At the MS1 level, GdRbO2 (space group R-3m, rhombohedral) shows a highest spin magnetic moment among all atomic sites of 6.821 μB.
According to r2SCAN, a Fe-for-Cu substitution in Cr2CuTe4 (space group I41/amd, tetragonal) (site fraction 1/4) has a highest spin magnetic moment among all atomic sites of 3.273 μB.
At the r2SCAN+rVV10 level, Au8Co (100) (space group I4/mmm, tetragonal) (film 17.4 angstroms in thickness) (remark: not the ground state) shows a highest spin magnetic moment among all atomic sites of 2.337 μB.
At the HSE12s level, GdBaO3 (10-10) (space group R-3c, rhombohedral) (film 3.6 angstroms in thickness) shows a highest spin magnetic moment among all atomic sites of 6.913 μB.
At the r2SCAN+rVV10 level, Pd substituting for Ni in Ni2VPO7 (space group Cm) (1 in 6) shows a highest spin magnetic moment among all atomic sites of 1.702 μB.
According to HSE12s, a Si-for-Al substitution in AlFeSr2O6 (space group P4/mmm, tetragonal) (site fraction 1/4) has a highest spin magnetic moment among all atomic sites of 3.573 μB.
At the r2SCAN level, a (010) slab of blossite (V2Cu2O7) (film 10.2 angstroms in thickness) (remark: not the ground state) shows a highest spin magnetic moment among all atomic sites of 0.684 μB.
At the AM05 level, WMnAl2O8 (100) (space group Cmmm, orthorhombic) (film 9.3 angstroms in thickness) shows a highest spin magnetic moment among all atomic sites of 3.574 μB.
At the rMS-RPBEl level, Co2CeGe2 (100) (space group I4/mmm, tetragonal) (film 4.0 angstroms in thickness) shows a highest spin magnetic moment among all atomic sites of 0.001 μB.
According to r2SCAN+rVV10, Sr3NiPbO6 (space group R-3c) has a highest spin magnetic moment among all atomic sites of 1.628 μB.
At the BEEF-vdW level, AlCr2ScS6 (space group R3, rhombohedral) shows a highest spin magnetic moment among all atomic sites of 2.912 μB.
At the HSEsol level, a 2D form of CrSeBr (space group P3m1, trigonal) (thickness of 2 layers) shows a highest spin magnetic moment among all atomic sites of 3.223 μB.
According to TM, NpO2 (space group Fm-3m, cubic) has a highest spin magnetic moment among all atomic sites of 3.045 μB.
According to HSE06, Rb2OsF6 (space group Fm-3m) has a highest spin magnetic moment among all atomic sites of 1.666 μB.
According to PBEsol+SOC, V substituting for Sn in 2H-SnS2 (space group P-3m1) (1 in 9) has a highest spin magnetic moment among all atomic sites of 1.004 μB and a maximum absolute site-resolved orbital moment m_orb of 0.072 μB.
At the r2SCAN level, a (001) film of Pb2RuBiO6 (about 8 Å thick (on the ordered crystal's own axes), with Sn for the outermost Pb) shows a highest spin magnetic moment among all atomic sites of 1.832 μB.
According to r2SCAN, CuUBa2O6 (space group I4/m, tetragonal) has a highest spin magnetic moment among all atomic sites of 0.646 μB.
According to HSE06, a neutral K vacancy in KGdTe2 (space group R-3m) (28-atom cell) has a highest spin magnetic moment among all atomic sites of 6.887 μB.
According to HSE06, CoCdOS (101) (space group P4/nmm, tetragonal) (film 10.2 angstroms in thickness) has a highest spin magnetic moment among all atomic sites of 2.591 μB.
According to LDA, Mn2InBiO6 (space group R3, rhombohedral) has a highest spin magnetic moment among all atomic sites of 4.293 μB.
According to PBEsol, TlGdSe2 (11-20) (space group R-3m, rhombohedral) (film 4.1 angstroms in thickness) has a highest spin magnetic moment among all atomic sites of 6.946 μB.
At the HSE06 level, Rb2VF2Br4 (space group I4/mmm) shows a highest spin magnetic moment among all atomic sites of 1.006 μB.
At the HSE06 level, NiCoLa2O6 (11-20) (space group R-3, rhombohedral) (film 10.9 angstroms in thickness) shows a highest spin magnetic moment among all atomic sites of 1.600 μB.
At the HSE06 level, the (110) surface of Gd3CuO6 (space group P-1) (8.8 Å film) shows a highest spin magnetic moment among all atomic sites of 6.919 μB.